a-SiO$_2$ with an OH site density of 4.1 sites/nm², reaction [C2H2N3]* + MoCl5 → Cl* + [C2H2N3]MoCl4 at a full inhibitor layer of 1,2,4-triazole (bound by triazole + OH* → C2H2N3* + H2O; 3.4 per nm²), less one molecule per cell,, 1.45 nm² periodic slab model | r2SCAN+rVV10 (remark: an unconfirmed saddle; one patch of a glass that a learned potential made; the slab has a lower form) | length of the reacting N–Si bond in the transition-state structure 2.65 Å